DFT results

Formula; Symmetry; System; Theory; Largest local magnetic moment (spin contribution) [μ_B]
cubic NaMn7O12; Im-3; -; DFT-r2SCAN; 3.840
cubic Ba2PrSbO6; Fm-3m; +2.4% biaxial strain parallel to (110); DFT-r2SCAN; 1.811